Computed values

- amorphous gallium-zinc oxide (1:5 Ga:Zn), Zn atom (bonded to 4 O; 3.06 Å from the defect) at an O vacancy holding two H (charge +2; as one H on metal and a hydroxyl; the missing O was bonded to 4 Zn; nearest metals Zn at 1.9 Å, Zn at 1.9 Å, Zn at 2.3 Å, Zn at 2.9 Å and Zn at 3.1 Å): r²SCAN (remark: not checked against measurements; a learned potential made the glass; without the cell's charged background, about 0.2 eV higher per unit of positive charge; with the core hole its sign may differ) Zn 1s binding energy shift in the initial-state approximation, relative to the Zn mean in the pristine film 0.36 eV, initial-state Zn 1s core-level binding energy shift relative to the same atom in the defect-free structure 0.06 eV
- amorphous indium-zinc oxide (1:2 In:Zn), Zn atom (bonded to 4 O; 3.24 Å from the defect) at an O vacancy holding two H (charge 0; as two H on metals; the missing O was bonded to 2 In and 2 Zn; nearest metals Zn at 1.9 Å, In at 2.4 Å, Zn at 2.6 Å, In at 2.8 Å and Zn at 3.0 Å): r²SCAN (remark: not checked against measurements; a learned potential made the glass; with the core hole its sign may differ) Zn 1s binding energy shift in the initial-state approximation, relative to the Zn mean in the pristine film 0.02 eV, initial-state Zn 1s core-level binding energy shift relative to the same atom in the defect-free structure 0.03 eV
- In-Ga-Zn oxide (amorphous, 1:3:6 metal atomic ratio), Zn atom (bonded to 4 O; 3.58 Å from the defect) at an O vacancy holding one H (charge -1; as H on metal; the missing O was bonded to 2 Ga and 1 Zn; nearest metals Ga at 1.7 Å, Zn at 1.9 Å, Ga at 2.5 Å, Zn at 3.2 Å and Ga at 3.3 Å): r²SCAN (remark: not checked against measurements; a learned potential made the glass; it may ionize in a larger cell; metals trap two of the electrons, and in HSE06 such forms are almost never as stable as charge +1; without the cell's charged background, about 0.2 eV higher per unit of positive charge; with the core hole its sign may differ) Zn 1s binding energy shift in the initial-state approximation, relative to the Zn mean in the pristine film -0.10 eV, initial-state Zn 1s core-level binding energy shift relative to the same atom in the defect-free structure -0.04 eV
- In-Ga-Zn oxide (amorphous, 2:1:3 metal atomic ratio), Zn atom (bonded to 4 O; 3.97 Å from the defect) at an O vacancy holding two H (charge 0; as two H on metals; the missing O was bonded to 3 In and 1 Zn; nearest metals In at 2.0 Å, In at 2.1 Å, Zn at 2.5 Å, In at 2.6 Å and Zn at 3.2 Å): r²SCAN (remark: not checked against measurements; a learned potential made the glass; with the core hole its sign may differ) Zn 1s binding energy shift in the initial-state approximation, relative to the Zn mean in the pristine film 0.13 eV, initial-state Zn 1s core-level binding energy shift relative to the same atom in the defect-free structure 0.06 eV
- amorphous gallium-zinc oxide (1:2 Ga:Zn), Zn atom (bonded to 4 O; 3.82 Å from the defect) at an O vacancy holding one H (charge -1; as H on metal; the missing O was bonded to 1 Ga and 3 Zn; nearest metals Zn at 1.8 Å, Zn at 1.9 Å, Ga at 2.3 Å, Zn at 2.4 Å and Zn at 3.3 Å): r²SCAN (remark: not checked against measurements; a learned potential made the glass; metals trap two of the electrons, and in HSE06 such forms are almost never as stable as charge +1; includes a lasting rearrangement of the glass; without the cell's charged background, about 0.2 eV higher per unit of positive charge; with the core hole its sign may differ) Zn 1s binding energy shift in the initial-state approximation, relative to the Zn mean in the pristine film 0.07 eV, initial-state Zn 1s core-level binding energy shift relative to the same atom in the defect-free structure -0.03 eV
- amorphous indium-zinc oxide (1:3 In:Zn), Zn atom (bonded to 4 O; 2.43 Å from the defect) at an O vacancy holding two H (charge +2; as one H on metal and a hydroxyl; the missing O was bonded to 1 In and 3 Zn; nearest metals In at 1.9 Å, Zn at 2.2 Å, Zn at 2.2 Å, Zn at 2.3 Å and In at 3.3 Å): r²SCAN (remark: not checked against measurements; a learned potential made the glass; without the cell's charged background, about 0.2 eV higher per unit of positive charge; with the core hole its sign may differ) Zn 1s binding energy shift in the initial-state approximation, relative to the Zn mean in the pristine film 0.10 eV, initial-state Zn 1s core-level binding energy shift relative to the same atom in the defect-free structure 0.33 eV